Crystal	Symmetry	Case	Theory	Remark	Magnetocrystalline anisotropy per area of the film (positive for an easy axis) [mJ/m²]
AlFe2	P-3m1	(0001) surface, 12.7 Å thin film	PBEsol	doubtful	-0.769
Co3Fe2	R-3m	(0001) surface, 12.1 Å thin film	LDA	doubtful	0.886